Calculated properties

According to SG4, Ag3AlB8 (P6/mmm, no. 191) (fixed Mg3AlB8 cell) has an electronic density of states near the Fermi level (within about 0.4 eV) of 0.236 states/eV per atom.